Simulation summary

* Si(100)-(2×1) with two H atoms per dimer, one at each end, Cl atom (in Cl4HMo; bonded to Mo; 2.3 Å above the adsorbate-free surface's top heavy atom; one of 3 alike) of reacted MoOCl4 (split into Cl4Mo (on H) and O (on Si)), coverage 0.85 per nm²: HSE06 ΔSCF on r2SCAN+rVV10 geometries (remark: not checked against measurements; other products may be lower) EB(Cl 2p3/2) − EB(Cl 2p3/2, Cl bonded to Mo in MoOCl4 gas) -2.05 eV